Simulation summary

When Al8BiIn3Sb12 in No. 1 is calculated with HSEsol, the magnetic moment per atom is 0.00 μB per atom.

We ran r2SCAN on Ge2Pd3 in No. 63 and found that its formation energy from the elements is -0.44 eV per atom.

When In3La2Rh4 in No. 64 is calculated with r2SCAN, the formation energy from the elements is -0.74 eV per atom.

When ordered Ba0.125Sr0.875CrO4 in No. 1 is calculated with r2SCAN, the formation energy from the elements is -2.55 eV per atom.

We ran r²SCAN+rVV10 on HfK2Se3 in No. 12 and found that its theoretical electronic band gap is 2.31 eV.

We ran r²SCAN+rVV10 on AlI3Rb in No. 14 and found that its formation energy from the elements is -1.12 eV per atom.

We ran DD-r²SCANH with spin-orbit coupling on SrBiO3 in P21/c and found that its smallest vertical gap relative to the band gap Eg, both from DD-r2SCANH is 0.80 eV.

We ran r2SCAN on MgPt5Sb in P4/mmm and found that its bulk modulus B is 189 GPa.

When InB3O6 in C2 is calculated with r2SCAN, the O vacancy formation energy E_vac at the surface is 4.36 eV.

We ran r²SCAN+rVV10 on CsPt2Se3 in No. 166 and found that its hydrogenic donor binding energy is 69.9 meV, its aB* of a hydrogen-like donor is 10.8 angstrom and its static permittivity εs in the screened Coulomb potential of a point charge is 9.8.

We ran r²SCAN+rVV10 on Dy10Sb3Sn3 in No. 189 and found that its elongation of the Wulff shape is 1, its flatness of the equilibrium crystal shape is 1.12, its percentage area of the main crystallographic form in the equilibrium habit is 39 %, its area-averaged γ of the equilibrium crystal shape (ECS) is 1.28 J/m2, its formation energy of a 5-nanometer particle is -0.728 eV per atom and its equilibrium morphology sphericity is 0.96.

We ran r²SCAN+rVV10 on HgLa5Te4 in No. 87 and found that its elongation of the Wulff shape is 1.03, its flatness of the equilibrium crystal shape is 1, its area-averaged γ of the equilibrium crystal shape (ECS) is 0.67 J/m2, its formation energy of a 5-nanometer particle is -1.397 eV per atom, its equilibrium morphology sphericity is 0.83 and its {001} Wulff area fraction is 33.8 %.

When a (104) slab of Ni6O7 in No. 2 is calculated with RPBE, the H adsorption energy (RPBE) is -0.63 eV, the CH3 adsorption energy (RPBE) is 1.08 eV and the RPBE adsorption energy difference ΔE_H − ΔE_CH3 is -1.71 eV.

When Mg8O32RhSc15 in No. 166 is calculated with r²SCAN0, the crystallographic density Dx is 3.76 g/cc and the decomposition energy (negative if stable) is 44 meV atom⁻¹.

We ran HSE06 on CuInMg2Se4 in No. 121 and found that its theoretical electronic band gap is 1.86 eV.

We ran HSE06 on CsAuSnTe3 in C2/m and found that its theoretical min. direct gap is 0.74 eV and its theoretical band gap in the presence of spin-orbit coupling is 0.77 eV.

When the (001) surface of BaPbO2 in C2/c is calculated with r²SCAN+rVV10, the electron affinity (semilocal DFT) is 1.31 eV and the ionization energy (IE) calculated with a semilocal XC functional is 3.32 eV.

In the lab, S3Sc2 (Fddd) shows a band gap of 2.78 eV and a band gap of 2.8 eV. When S3Sc2 in No. 70 is calculated with QSGW with the vertex, the fundamental gap from vertex-corrected quasiparticle self-consistent GW is 2.53 eV and the vertex-corrected QSGW direct band gap is 2.56 eV.

We ran r2SCAN on HgO4Sm2 in No. 12 and found that its mean atomic volume is 16.0 A^3/atom.

When a (001) slab of Co2Ge2Tm in No. 139 is calculated with r2SCAN, the vacuum work function is 3.02 eV.

When D022 TaPd3 in I4/mmm (partner: sapphire(0001)) is calculated with a learned potential, on a structure that it relaxed and DFT didn't, the interfacial adhesion work W_adh with α-alumina (0001) (MLIP energies and relaxed geometry, without DFT relaxation) is 1.55 J/m2, the MLIP wetting ratio on sapphire(0001) (MLIP-relaxed structure, no DFT relaxation) is 0.32 and the interfacial energy with sapphire(0001) (MLIP, on the MLIP-relaxed structure, no DFT relaxation) is 2.86 J/m2.

When a neutral vacant Te site in Bi5Sc6Te in No. 12 is calculated with r²SCAN+rVV10, the net magnetic moment of the vacancy supercell relative to the pristine supercell is 0.00 μ_B.

We ran r2SCAN on Al3Ta2 in No. 12 and found that its crystallographic density Dx is 8.96 g/cc, its decomposition energy (negative if stable) is 74 meV atom⁻¹, its cohesive energy (E_coh) is 5.61 eV per atom and its electronic DOS g(EF) is 0.39 per eV per atom.

When Ag2SnTe4Zn in No. 82 is calculated with the study of doping limits (r²SCAN, against HSE06's band edges), the n-type Fermi-level pinning position below the conduction band edge is 0.15 eV and the p-type dopability limit above the valence band edge is -0.10 eV.